Calculated properties

## WMo2 (Fmmm, no. 69)
r2SCAN results
a: 3.155 Å
b: 4.474 Å
length of lattice vector c: 13.37 Å
density ρ: 13.22 g/cm³
mean NN distance: 2.729 Å
mean separation ⟨d⟩ between tungsten and its 8 closest neighbors: 2.735 Å

## FeCoB2 (Pmn2_1, no. 31)
PBE results
a: 2.992 Å
b: 5.314 Å
length of lattice vector c: 3.960 Å
density ρ: 7.196 g/cm³
mean NN distance: 1.960 Å
mean separation ⟨d⟩ between cobalt and its 7 closest neighbors: 2.112 Å

## tin disulfide, ultrathin sheet, bilayer, parallel stacking, S above subsurface S
PBE+D3(BJ) results
a: 3.666 Å
mean NN distance: 2.584 Å
thickness d from the bottommost to the topmost atom: 8.775 Å
spacing d between monolayer centers in the bilayer: 5.807 Å

## CdInAlS4, ultrathin sheet, two monolayers in the same orientation, sulfur above sulfur
PBE+D3(BJ) results
a: 3.832 Å
mean NN distance: 2.375 Å
thickness d from the bottommost to the topmost atom: 22.73 Å
spacing d between monolayer centers in the bilayer: 13.23 Å

## TiSe2, sheet, two layers, turned 180°, Se over a deeper Se
r2SCAN+D3(BJ) results
a: 3.537 Å
mean NN distance: 2.548 Å
thickness d from the bottommost to the topmost atom: 9.235 Å
spacing d between monolayer centers in the bilayer: 6.181 Å

## BiSbSeTe2, sheet, two layers, turned 180°, Te over Te
PBE+D3(BJ) results
a: 4.225 Å
mean NN distance: 2.978 Å
thickness d from the bottommost to the topmost atom: 17.40 Å
spacing d between monolayer centers in the bilayer: 10.04 Å

## LiAgF2 (P6_3/mmc, no. 194)
PBEsol results
a: 2.939 Å
length of lattice vector c: 11.49 Å
density ρ: 5.902 g/cm³
mean NN distance: 2.130 Å
mean separation ⟨d⟩ between silver and its 6 closest neighbors: 2.457 Å

## CsGeI2Br (Pmmm)
PBEsol results
a: 4.332 Å
b: 5.462 Å
length of lattice vector c: 7.944 Å
density ρ: 4.764 g/cm³
mean NN distance: 3.085 Å
mean separation ⟨d⟩ between germanium and its 6 closest neighbors: 2.907 Å

## Zn2PI, ultrathin sheet, parallel bilayer, I-on-P stacking
PBE+D3(BJ) results
a: 4.034 Å
mean NN distance: 2.406 Å
thickness d from the bottommost to the topmost atom: 11.38 Å
spacing d between monolayer centers in the bilayer: 7.562 Å

## InGaSe2, ultrathin sheet
PBE+D3(BJ) results
a: 3.891 Å
mean NN distance: 2.572 Å
thickness d from the bottommost to the topmost atom: 5.127 Å

## GST124, ultrathin sheet, bilayer, 180° twist, Te on top of Te
rev-vdW-DF2 results
a: 4.238 Å
mean NN distance: 2.980 Å
thickness d from the bottommost to the topmost atom: 26.17 Å
spacing d between monolayer centers in the bilayer: 15.05 Å

## cadmium bromide, ultrathin sheet, bilayer, parallel stacking, Br above subsurface Br
rev-vdW-DF2 results
a: 4.004 Å
mean NN distance: 2.801 Å
thickness d from the bottommost to the topmost atom: 9.480 Å
spacing d between monolayer centers in the bilayer: 6.316 Å